{"formula": "cubic Cu", "sg": "Fm-3m, No. 225", "case": "substitutional-interstitial Mn-C pair (Mn on the Cu site), 108-site supercell, 1.86 Å apart, sharing 4 host neighbours, C beside 5 Cu", "xc": "RPBE on rescaled r2SCAN geometries", "remark": "not checked against measurements", "binding energy Eb (positive values indicate an attractive interaction) [eV]": 0.550}
{"formula": "single In atom on free-standing monolayer 1H-TaS2 with one S of the top layer substituted by O", "xc": "RPBE on rev-vdW-DF2 geometries", "remark": "the same calculation in r2SCAN+rVV10 missed its lab check", "binding energy at the most stable site, relative to the free atom (positive = bound) [eV]": 2.59, "ETS − E_free atom for penetration through the sheet [eV]": 2.32, "lowest-energy-site energy with respect to an adatom on the pristine monolayer [eV]": -0.01, "saddle-point energy for permeation through the sheet, relative to an adatom on the pristine sheet [eV]": 4.90}
{"formula": "one Ir atom on free-standing pristine hexagonal bilayer SiO2", "xc": "HSE06+rVV10 on r2SCAN+rVV10 geometries", "remark": "the same calculation in r2SCAN+rVV10 missed its lab check", "binding energy at the most stable site, relative to the free atom (positive = bound) [eV]": 0.96}
{"formula": "single W atom on freestanding monolayer h-BN with one B vacancy", "xc": "RPBE on r2SCAN+rVV10 geometries", "remark": "the same calculation in r2SCAN+rVV10 missed its lab check", "binding energy at the most stable site, relative to the free atom (positive = bound) [eV]": 9.85, "ETS − E_free atom for penetration through the sheet [eV]": -8.31, "lowest-energy-site energy with respect to an adatom on the pristine monolayer [eV]": -9.97, "saddle-point energy for permeation through the sheet, relative to an adatom on the pristine sheet [eV]": -8.42}
{"formula": "Cs single atom on pristine 1H-phase WS2 monolayer, free-standing", "xc": "rev-vdW-DF2 on r2SCAN+rVV10 geometries", "remark": "the same calculation in r2SCAN+rVV10 missed its lab check", "binding energy at the most stable site, relative to the free atom (positive = bound) [eV]": 1.40, "ETS − E_free atom for penetration through the sheet [eV]": 13.36}
{"formula": "single Rh atom on freestanding graphene with a four-atom vacancy (one C atom and its three neighbours missing)", "xc": "RPBE on r2SCAN+rVV10 geometries", "remark": "the same calculation in r2SCAN+rVV10 missed its lab check", "binding energy at the most stable site, relative to the free atom (positive = bound) [eV]": 4.06, "lowest-energy-site energy with respect to an adatom on the pristine monolayer [eV]": -3.16}
{"formula": "Sr single atom on pristine 1H-phase MoSe2 monolayer, free-standing", "xc": "rev-vdW-DF2 on r2SCAN+rVV10 geometries", "remark": "the same calculation in r2SCAN+rVV10 missed its lab check", "binding energy at the most stable site, relative to the free atom (positive = bound) [eV]": 1.00, "ETS − E_free atom for penetration through the sheet [eV]": 4.11}
{"formula": "isolated copper atom on a free-standing hexagonal BN monolayer with a divacancy", "xc": "RPBE on r2SCAN+rVV10 geometries", "remark": "the same calculation in r2SCAN+rVV10 missed its lab check", "binding energy at the most stable site, relative to the free atom (positive = bound) [eV]": 5.35, "lowest-energy-site energy with respect to an adatom on the pristine monolayer [eV]": -5.47}
{"formula": "individual W atom on a free-standing 1H-MoSe2 membrane with a defect cut from its upper face by removing one Mo and three Se atoms bonded to it", "xc": "r2SCAN+rVV10", "remark": "this method missed its lab check", "binding energy at the most stable site, relative to the free atom (positive = bound) [eV]": 8.28, "ETS − E_free atom for penetration through the sheet [eV]": -6.07, "energy at the most stable site relative to bulk W [eV]": 0.08, "ETS for penetration vs. bulk W [eV]": 2.29, "lowest-energy-site energy with respect to an adatom on the pristine monolayer [eV]": -6.70, "saddle-point energy for permeation through the sheet, relative to an adatom on the pristine sheet [eV]": -4.48}
{"formula": "one Sn atom on free-standing monolayer h-BN with an isolated B vacancy, rim-substituted by 3 O atoms", "xc": "HSE06+rVV10 on r2SCAN+rVV10 geometries", "remark": "the same calculation in r2SCAN+rVV10 missed its lab check", "binding energy at the most stable site, relative to the free atom (positive = bound) [eV]": 0.57, "ETS − E_free atom for penetration through the sheet [eV]": 4.38, "lowest-energy-site energy with respect to an adatom on the pristine monolayer [eV]": -0.03, "saddle-point energy for permeation through the sheet, relative to an adatom on the pristine sheet [eV]": 4.91}
{"formula": "Ga single atom on pristine 1H-phase WSe2 monolayer, free-standing", "xc": "HSE06+rVV10 on r2SCAN+rVV10 geometries", "remark": "the same calculation in r2SCAN+rVV10 missed its lab check", "binding energy at the most stable site, relative to the free atom (positive = bound) [eV]": 0.90, "ETS − E_free atom for penetration through the sheet [eV]": 2.52}
{"formula": "one V atom on free-standing monolayer 1T-ZrS2 with one S vacancy in the upper face", "xc": "r2SCAN+rVV10", "remark": "this method missed its lab check", "binding energy at the most stable site, relative to the free atom (positive = bound) [eV]": 3.97, "ETS − E_free atom for penetration through the sheet [eV]": -1.56, "energy at the most stable site relative to bulk V [eV]": 0.94, "ETS for penetration vs. bulk V [eV]": 3.35, "lowest-energy-site energy with respect to an adatom on the pristine monolayer [eV]": -0.21, "saddle-point energy for permeation through the sheet, relative to an adatom on the pristine sheet [eV]": 2.20}
{"formula": "W adatom on suspended graphene with a 5-7 tilt grain boundary (misorientation angle 21.8°)", "xc": "rev-vdW-DF2 on r2SCAN+rVV10 geometries", "remark": "the same calculation in r2SCAN+rVV10 missed its lab check", "binding energy at the most stable site, relative to the free atom (positive = bound) [eV]": 1.40, "ETS − E_free atom for penetration through the sheet [eV]": 1.03, "lowest-energy-site energy with respect to an adatom on the pristine monolayer [eV]": -0.72, "saddle-point energy for permeation through the sheet, relative to an adatom on the pristine sheet [eV]": 1.71}
{"formula": "one In atom on a free-standing octahedral (1T) HfSe2 monolayer missing one Se atom from the upper face and a nearest Se atom from the lower face", "xc": "rev-vdW-DF2 on r2SCAN+rVV10 geometries", "remark": "the same calculation in r2SCAN+rVV10 missed its lab check; the empty opening is metastable", "binding energy at the most stable site, relative to the free atom (positive = bound) [eV]": 2.27, "lowest-energy-site energy with respect to an adatom on the pristine monolayer [eV]": -0.07}
{"formula": "one Bi adatom on free-standing monolayer 1H-MoS2 with a 21.8° pentagon-heptagon tilt boundary containing S-S bonds", "xc": "HSE06+rVV10 on r2SCAN+rVV10 geometries", "remark": "the same calculation in r2SCAN+rVV10 missed its lab check", "binding energy at the most stable site, relative to the free atom (positive = bound) [eV]": 1.10, "ETS − E_free atom for penetration through the sheet [eV]": 0.96, "lowest-energy-site energy with respect to an adatom on the pristine monolayer [eV]": -0.73, "saddle-point energy for permeation through the sheet, relative to an adatom on the pristine sheet [eV]": 1.33}
{"formula": "individual Ru atom on a free-standing 1H-WS2 membrane with a defect cut from its upper face by removing one W and three S atoms bonded to it", "xc": "HSE06+rVV10 on r2SCAN+rVV10 geometries", "remark": "the same calculation in r2SCAN+rVV10 missed its lab check", "binding energy at the most stable site, relative to the free atom (positive = bound) [eV]": 7.08, "lowest-energy-site energy with respect to an adatom on the pristine monolayer [eV]": -4.86}
{"formula": "one Ca atom on freestanding graphene with a single C vacancy surrounded by 3 substitutional N atoms in place of its rim atoms", "xc": "rev-vdW-DF2 on r2SCAN+rVV10 geometries", "remark": "the same calculation in r2SCAN+rVV10 missed its lab check", "binding energy at the most stable site, relative to the free atom (positive = bound) [eV]": 4.83, "ETS − E_free atom for penetration through the sheet [eV]": 0.43, "lowest-energy-site energy with respect to an adatom on the pristine monolayer [eV]": -3.92, "saddle-point energy for permeation through the sheet, relative to an adatom on the pristine sheet [eV]": 1.34}
{"formula": "single Sc atom on freestanding 1H-WSe2 monolayer with one Se vacancy in the top Se layer", "xc": "r2SCAN+rVV10", "remark": "this method missed its lab check", "binding energy at the most stable site, relative to the free atom (positive = bound) [eV]": 4.89, "ETS − E_free atom for penetration through the sheet [eV]": -0.55, "energy at the most stable site relative to bulk Sc [eV]": -0.70, "ETS for penetration vs. bulk Sc [eV]": 3.64, "lowest-energy-site energy with respect to an adatom on the pristine monolayer [eV]": -3.32, "saddle-point energy for permeation through the sheet, relative to an adatom on the pristine sheet [eV]": 1.02}
{"formula": "single Mo adatom on free-standing monolayer h-BN with an H-terminated six-atom ring vacancy (6 rim atoms, one H each)", "xc": "HSE06+rVV10 on r2SCAN+rVV10 geometries", "remark": "the same calculation in r2SCAN+rVV10 missed its lab check; a lower state that displaces an atom of the sheet isn't counted", "binding energy at the most stable site, relative to the free atom (positive = bound) [eV]": 0.28, "lowest-energy-site energy with respect to an adatom on the pristine monolayer [eV]": -0.04}
{"formula": "one V atom on free-standing graphene with a six-atom hole (one ring) whose 6 rim atoms are replaced by O", "xc": "RPBE on r2SCAN+rVV10 geometries", "remark": "the same calculation in r2SCAN+rVV10 missed its lab check", "binding energy at the most stable site, relative to the free atom (positive = bound) [eV]": 2.59, "lowest-energy-site energy with respect to an adatom on the pristine monolayer [eV]": -1.93}
{"formula": "individual Ir atom on a free-standing 1H-MoS2 membrane with a hole of one Mo atom and the six S atoms bonded to it", "xc": "RPBE on r2SCAN+rVV10 geometries", "remark": "the same calculation in r2SCAN+rVV10 missed its lab check; the empty opening is metastable", "binding energy at the most stable site, relative to the free atom (positive = bound) [eV]": 7.55, "lowest-energy-site energy with respect to an adatom on the pristine monolayer [eV]": -5.10}
{"formula": "one Cl atom on free-standing graphene with a six-atom hole (one ring) whose 6 rim atoms are replaced by N", "xc": "rev-vdW-DF2 on r2SCAN+rVV10 geometries", "remark": "barely checked against measurements", "binding energy at the most stable site (relative to the free atom, positive if bound) [eV]": 0.71, "energy relative to ½ Cl2 (at its deepest site) [eV]": 0.71}
{"formula": "one Al adatom on Stone-Wales-defective free-standing graphene", "xc": "rev-vdW-DF2 on r2SCAN+rVV10 geometries", "remark": "the same calculation in r2SCAN+rVV10 missed its lab check", "binding energy at the most stable site, relative to the free atom (positive = bound) [eV]": 1.72, "ETS − E_free atom for penetration through the sheet [eV]": 2.62, "lowest-energy-site energy with respect to an adatom on the pristine monolayer [eV]": -0.58, "saddle-point energy for permeation through the sheet, relative to an adatom on the pristine sheet [eV]": 3.76}
{"formula": "one Cr adatom on free-standing graphene with an isolated C vacancy at a biaxial tensile strain of 4%", "xc": "RPBE on r2SCAN+rVV10 geometries", "remark": "the same calculation in r2SCAN+rVV10 missed its lab check", "binding energy at the most stable site, relative to the free atom (positive = bound) [eV]": 6.57, "ETS − E_free atom for penetration through the sheet [eV]": -4.64, "lowest-energy-site energy with respect to an adatom on the pristine monolayer [eV]": -6.43, "saddle-point energy for permeation through the sheet, relative to an adatom on the pristine sheet [eV]": -4.49}
{"formula": "isolated Pt atom on free-standing monolayer h-BN with a tetravacancy (one N and its 3 neighbours removed) whose 6 rim sites are occupied by O", "xc": "HSE06+rVV10 on r2SCAN+rVV10 geometries", "remark": "the same calculation in r2SCAN+rVV10 missed its lab check", "binding energy at the most stable site, relative to the free atom (positive = bound) [eV]": 0.85, "ETS − E_free atom for penetration through the sheet [eV]": -0.14, "lowest-energy-site energy with respect to an adatom on the pristine monolayer [eV]": 0.70, "saddle-point energy for permeation through the sheet, relative to an adatom on the pristine sheet [eV]": 1.42}
{"formula": "orthorhombic NiSi (nickel silicide)", "sg": "Pnma, No. 62", "case": "substitutional Pt-Pt pair on Ni sites, MnP type structure, 96-site supercell, 2.74 Å apart, on lattice sites 2.65 Å apart, sharing 3 host neighbours", "xc": "RPBE on rescaled r2SCAN geometries", "remark": "not checked against measurements", "binding energy Eb (positive values indicate an attractive interaction) [eV]": -0.042}
{"formula": "one Pt adatom on Stone-Wales-defective free-standing graphene", "xc": "RPBE on r2SCAN+rVV10 geometries", "remark": "the same calculation in r2SCAN+rVV10 missed its lab check", "binding energy at the most stable site, relative to the free atom (positive = bound) [eV]": 1.78, "ETS − E_free atom for penetration through the sheet [eV]": 2.36, "lowest-energy-site energy with respect to an adatom on the pristine monolayer [eV]": -0.69, "saddle-point energy for permeation through the sheet, relative to an adatom on the pristine sheet [eV]": 3.45}
{"formula": "cubic Al", "sg": "Fm-3m, No. 225", "case": "substitutional Cu-Ti pair (both on Al sites), 108-site supercell, 4.85 Å apart, on lattice sites 4.88 Å apart, sharing 2 host neighbours", "xc": "DFT-r2SCAN", "remark": "this method missed its lab check on indium's pairs in Cu and Ag; may not be converged with the k-mesh", "binding energy Eb (positive values indicate an attractive interaction) [eV]": 0.033}
{"formula": "Cd single atom on pristine 1T-phase SnS2 monolayer, free-standing", "xc": "RPBE on r2SCAN+rVV10 geometries", "remark": "the same calculation in r2SCAN+rVV10 missed its lab check", "binding energy at the most stable site, relative to the free atom (positive = bound) [eV]": 0.36, "ETS − E_free atom for penetration through the sheet [eV]": 2.46}
{"formula": "one Zn atom on free-standing monolayer 1H-WS2 with a vacancy of one W and three of its S neighbours (cut from the upper face)", "xc": "rev-vdW-DF2 on r2SCAN+rVV10 geometries", "remark": "the same calculation in r2SCAN+rVV10 missed its lab check", "binding energy at the most stable site, relative to the free atom (positive = bound) [eV]": 1.17, "ETS − E_free atom for penetration through the sheet [eV]": -0.99, "lowest-energy-site energy with respect to an adatom on the pristine monolayer [eV]": -1.02, "saddle-point energy for permeation through the sheet, relative to an adatom on the pristine sheet [eV]": -0.85}
{"formula": "tetragonal CuAl2 intermetallic", "sg": "I4/mcm, No. 140", "case": "pair of carbon and hydrogen interstitials, θ phase structure, 96-site supercell, 1.13 Å apart, sharing 2 host neighbours, C beside 4 Al, H beside 2 Al", "xc": "PBEsol on rescaled r2SCAN geometries", "remark": "not checked against measurements", "binding energy Eb (positive values indicate an attractive interaction) [eV]": -0.532}
{"formula": "one Ga atom on free-standing monolayer 1H-WS2 with a vacancy of one W and three of its S neighbours (cut from the upper face)", "xc": "HSE06+rVV10 on r2SCAN+rVV10 geometries", "remark": "the same calculation in r2SCAN+rVV10 missed its lab check", "binding energy at the most stable site, relative to the free atom (positive = bound) [eV]": 3.21, "ETS − E_free atom for penetration through the sheet [eV]": -2.37, "lowest-energy-site energy with respect to an adatom on the pristine monolayer [eV]": -2.20, "saddle-point energy for permeation through the sheet, relative to an adatom on the pristine sheet [eV]": -1.36}